- GaAs1−xSbx (x = 0.5)/In0.0625Al0.875Ga0.0625As heterojunction (substrate: In0.09Ga0.91As(001)): HSE06+SOC conduction band offset (In0.0625Al0.875Ga0.0625As relative to GaAs0.5Sb0.5) -0.0171 eV, valence band offset (GaAs0.5Sb0.5 relative to In0.0625Al0.875Ga0.0625As) 1.13 eV, calculated energy gap of GaAs0.5Sb0.5 0.856 eV, calculated energy gap of In0.0625Al0.875Ga0.0625As 1.97 eV
- In0.125Ga0.875N/GaN on GaN(0001): HSE06+SOC conduction band offset (GaN relative to In0.125Ga0.875N) 0.340 eV, calculated energy gap of In0.125Ga0.875N 2.75 eV, calculated energy gap of GaN 3.22 eV
- Ge0.875Sn0.125/Si0.0625Ge0.84375Sn0.09375 on Ge0.9Sn0.1(001): HSE06+SOC conduction band offset (Si0.0625Ge0.84375Sn0.09375 relative to Ge0.875Sn0.125) 0.128 eV, valence band offset (Ge0.875Sn0.125 relative to Si0.0625Ge0.84375Sn0.09375) 0.0751 eV, calculated energy gap of Ge0.875Sn0.125 0.259 eV, calculated energy gap of Si0.0625Ge0.84375Sn0.09375 0.462 eV
- In0.1875Ga0.8125As0.3125Sb0.6875/In0.4375Al0.5625As0.625Sb0.375 on InAs(001): HSE06+SOC conduction band offset (In0.4375Al0.5625As0.625Sb0.375 relative to In0.1875Ga0.8125As0.3125Sb0.6875) 0.297 eV, valence band offset (In0.1875Ga0.8125As0.3125Sb0.6875 relative to In0.4375Al0.5625As0.625Sb0.375) 0.418 eV, calculated energy gap of In0.1875Ga0.8125As0.3125Sb0.6875 0.340 eV, calculated energy gap of In0.4375Al0.5625As0.625Sb0.375 1.06 eV
- Si1−xGex (x = 0.96875)/Si1−xSnx (x = 0.0625) heterojunction (substrate: Si(001)): HSE06+SOC conduction band offset (Si0.9375Sn0.0625 relative to Si0.03125Ge0.96875) -0.399 eV, valence band offset (Si0.03125Ge0.96875 relative to Si0.9375Sn0.0625) 0.762 eV, calculated energy gap of Si0.03125Ge0.96875 0.483 eV, calculated energy gap of Si0.9375Sn0.0625 0.846 eV
- Al0.0625Ga0.9375As0.5625Sb0.4375/AlAs on GaAs(001): HSE06+SOC conduction band offset (AlAs relative to Al0.0625Ga0.9375As0.5625Sb0.4375) -0.125 eV, valence band offset (Al0.0625Ga0.9375As0.5625Sb0.4375 relative to AlAs) 1.17 eV, calculated energy gap of Al0.0625Ga0.9375As0.5625Sb0.4375 0.927 eV, calculated energy gap of AlAs 1.97 eV
- InAs/GaP1−xSbx (x = 0.875) heterojunction (substrate: InP(001)): HSE06+SOC conduction band offset (GaP0.125Sb0.875 relative to InAs) 0.990 eV, valence band offset (InAs relative to GaP0.125Sb0.875) -0.535 eV, calculated energy gap of InAs 0.319 eV, calculated energy gap of GaP0.125Sb0.875 0.773 eV
- In0.375Ga0.625As0.75P0.25/AlxGa1−xAs (x = 0.3125) heterojunction (substrate: GaAs(001)): HSE06+SOC conduction band offset (Al0.3125Ga0.6875As relative to In0.375Ga0.625As0.75P0.25) 0.433 eV, valence band offset (In0.375Ga0.625As0.75P0.25 relative to Al0.3125Ga0.6875As) 0.187 eV, calculated energy gap of In0.375Ga0.625As0.75P0.25 1.10 eV, calculated energy gap of Al0.3125Ga0.6875As 1.72 eV
- InxGa1−xAs (x = 0.625)/InxAl1−xAs (x = 0.0625) heterojunction (substrate: InP(001)): HSE06+SOC conduction band offset (In0.0625Al0.9375As relative to In0.625Ga0.375As) 0.745 eV, valence band offset (In0.625Ga0.375As relative to In0.0625Al0.9375As) 0.379 eV, calculated energy gap of In0.625Ga0.375As 0.536 eV, calculated energy gap of In0.0625Al0.9375As 1.66 eV
- β-Al0.25In0.5Ga1.25O3/β-AlxIn1−xGaO3 (x = 0.75) heterojunction (substrate: β-Al1.25In0.5Ga0.25O3(−201)): a dielectric-dependent hybrid+SOC conduction band offset (β-Al0.75In0.25GaO3 relative to β-Al0.25In0.5Ga1.25O3) 0.520 eV, calculated energy gap of β-Al0.25In0.5Ga1.25O3 4.66 eV, calculated energy gap of β-Al0.75In0.25GaO3 5.44 eV
- In0.5625Ga0.4375As0.9375P0.0625/InxAl1−xAs (x = 0.5) heterojunction (substrate: InP(001)): HSE06+SOC conduction band offset (In0.5Al0.5As relative to In0.5625Ga0.4375As0.9375P0.0625) 0.521 eV, valence band offset (In0.5625Ga0.4375As0.9375P0.0625 relative to In0.5Al0.5As) 0.249 eV, calculated energy gap of In0.5625Ga0.4375As0.9375P0.0625 0.659 eV, calculated energy gap of In0.5Al0.5As 1.43 eV
- Ge/Si1−xGex (x = 0.21875) heterojunction (substrate: Si0.5Ge0.5(001)): HSE06+SOC conduction band offset (Si0.78125Ge0.21875 relative to Ge) -0.496 eV, valence band offset (Ge relative to Si0.78125Ge0.21875) 0.685 eV, calculated energy gap of Ge 0.681 eV, calculated energy gap of Si0.78125Ge0.21875 0.870 eV